AgAl2SbTe2 in I-4m2 was studied in r2SCAN+rVV10, where its modulus of elasticity in shear equals 20 GPa and its modulus of elasticity in tension equals 53 GPa.
Within r2SCAN+D4, NbTi₂Te₆ in P3̄1m, no. 162 is found to have a modulus of elasticity in shear of 20 GPa and a modulus of elasticity in tension of 49 GPa.
Ti₉Sc₈ZnN₁₈ in C2/m, no. 12 was studied in r²SCAN, where its modulus of elasticity in shear equals 185 GPa and its modulus of elasticity in tension equals 446 GPa.
AlC2P in P-4m2 was studied in r²SCAN, where its modulus of elasticity in shear equals 170 GPa and its modulus of elasticity in tension equals 402 GPa.
Within r²SCAN, NbTaGeSi₃ in P4mm, no. 99 is found to have a modulus of elasticity in shear of 141 GPa and a modulus of elasticity in tension of 335 GPa.
Within r2SCAN+rVV10, Ag2CdGeTe4 in I-4 is found to have a modulus of elasticity in shear of 14 GPa and a modulus of elasticity in tension of 37 GPa.
Within r²SCAN, Nb₁₆Ca₁₂Ba₃KO₄₈ in Fm3̄, no. 202 is found to have a modulus of elasticity in shear of 88 GPa and a modulus of elasticity in tension of 227 GPa.
Within r²SCAN, GaNi₈Fe₇ in I4/mmm, no. 139 is found to have a modulus of elasticity in shear of 79 GPa and a modulus of elasticity in tension of 209 GPa.
Within r²SCAN, PaB12 in Fm-3m is found to have a modulus of elasticity in shear of 232 GPa and a modulus of elasticity in tension of 530 GPa.
Within r²SCAN, delta-SnAu is found to have a modulus of elasticity in shear of 23 GPa and a modulus of elasticity in tension of 64 GPa. In the lab, SnAu (P63/mmc) shows a Young's modulus of 87 GPa (δ, bulk specimen, nanoindentation).
GaInAuAgTe₃Se in P1, no. 1 was studied in r²SCAN, where its modulus of elasticity in shear equals 14 GPa and its modulus of elasticity in tension equals 37 GPa.
CaV2O6 in C2/m was studied in r2SCAN+U, where its modulus of elasticity in shear equals 45 GPa and its modulus of elasticity in tension equals 111 GPa.
Within GGA-PBEsol, Pd₂BaGe₂ in I4/mmm, no. 139 is found to have a modulus of elasticity in shear of 23 GPa and a modulus of elasticity in tension of 61 GPa.
Within r²SCAN, Ni₃Sr₄H₁₂ in Im3̄m, no. 229 is found to have a modulus of elasticity in shear of 43 GPa and a modulus of elasticity in tension of 107 GPa.
WTaHfB₂ in P4/mbm, no. 127 was studied in r²SCAN, where its modulus of elasticity in shear equals 191 GPa and its modulus of elasticity in tension equals 461 GPa.
Within GGA-PBEsol, TiV3B4 in Pmm2 is found to have a modulus of elasticity in shear of 232 GPa and a modulus of elasticity in tension of 541 GPa.
Na2S3 in C2/c was studied in r2SCAN+rVV10, where its modulus of elasticity in shear equals 7.6 GPa and its modulus of elasticity in tension equals 20.1 GPa.
Within r2SCAN+rVV10, SnIrOsTa₂Sb in R3m, no. 160 is found to have a modulus of elasticity in shear of 84.6 GPa and a modulus of elasticity in tension of 223 GPa.
LiTiO(PO4) in Pnma was studied in r²SCAN, where its modulus of elasticity in shear equals 66 GPa and its modulus of elasticity in tension equals 165 GPa.
Within r²SCAN, Ag₆O₁₂S in F4̄3m, no. 216 is found to have a modulus of elasticity in shear of 46 GPa and a modulus of elasticity in tension of 123 GPa.
Within r²SCAN, Mo₂NbKSi₆N₁₂ in P6̄2m, no. 189 is found to have a modulus of elasticity in shear of 60 GPa and a modulus of elasticity in tension of 154 GPa.
AlBaGe₃ in I4mm, no. 107 was studied in GGA-PBEsol, where its modulus of elasticity in shear equals 26 GPa and its modulus of elasticity in tension equals 67 GPa.
chalcopyrite AgFeSe2 in I-42d was studied in r²SCAN, where its modulus of elasticity in shear equals 13 GPa and its modulus of elasticity in tension equals 37 GPa.
Ga₂MoNb₅ in P4̄m2, no. 115 was studied in r²SCAN, where its modulus of elasticity in shear equals 52 GPa and its modulus of elasticity in tension equals 141 GPa.